LDA run on ordered In₀.₇₅Al₀.₂₅As₀.₅P₀.₂₅Sb₀.₂₅ (Amm2) finished: enthalpy of mixing ΔH_mix from the Amm2 end members In₃AlP₃Sb and In₃AlAs₃Sb = 2.354 meV per atom
PBE run on Ir1 Si1 Ta1 (Pnma), point defect Ga_{Si}, x_Ga = 12.5% finished: average DOS within approximately ±0.4 eV of the Fermi level = 0.356 states/eV per atom
PBE run on L12 TiZn₃, (111)-oriented surface, film thickness 11.1 Å (remark: doubtful: it includes the strain energy of another functional's geometry) finished: γ_surf = 1.51 J m-2
r²SCAN run on N5 Sc4 Y1 (I4/mmm), point defect Cd_{Y}, 1/5 substitution finished: average DOS within approximately ±0.4 eV of the Fermi level = 0.111 states/eV per atom
PBEsol run on As1 Ca3 O8 P1 (R3m) finished: cell volume per atom = 12.0 A^3/atom
PBEsol run on ordered Ge₀.₂₅Si₀.₇₅ (C2), neutral point defect Vac_{Si} (next to 4 Si), calculated in a cell of 24 atoms finished: mean outward NN displacement Δr around the defect = -0.266 Å, max. displacement of host atoms = 0.618 Å
PBE0@PBE run on pyrite-type RuTe₂, (001)-oriented surface, film thickness 6.5 Å finished: E_vac − E_CBM = 4.08 eV
LDA run on cuprite-type Ag2O (Pn-3m), (111) surface, 8.0 Å film finished: mean nearest-neighbor separation = 2.015 Å, slab thickness between the outermost nuclei = 6.621 Å, shortest interatomic distance d_min = 1.988 Å
r2SCAN+D3(BJ) run on ordered Ta₀.₇₅Nb₀.₂₅S₂ (P-3m1) finished: average DOS within approximately ±0.4 eV of the Fermi level = 0.465 states/eV per atom
HSE06@PBE run on ordered In₀.₅Ga₀.₅S (R3m), two-dimensional (2D) nanosheet, 1 ML (remark: doubtful) finished: ionisation energy = 7.06 eV
revPBE run on Al1 O6 Pb2 Ta1 (Fm-3m) finished: bulk modulus K = 163 GPa
PBEsol run on Ni1 Si2 (Fm-3m), (111)-oriented surface, film thickness 15.6 Å finished: average DOS within approximately ±0.2 eV of the Fermi level = 0.317 states/eV per atom
LDA run on InAlO3 (R3c), neutral In-on-Al antisite, 40-atom cell finished: theoretical largest E_g near the Fermi energy = 2.182 eV, theoretical gap between the highest occupied and lowest unoccupied levels = 2.182 eV
PBE run on Rb2 S3 (Cmc2₁), (100)-oriented surface, film thickness 11.0 Å finished: ionisation energy = 4.46 eV
LDA run on Mo1 Se1 Te1 (P-6m2), point defect As_{Se}, 1/8 substitution (remark: doubtful: it includes the strain energy of another functional's geometry) finished: ΔE_sub = 1.24 eV
LDA run on Co1 Fe2 Ni1 (P4/mmm) finished: cell volume per atom = 10.6 A^3/atom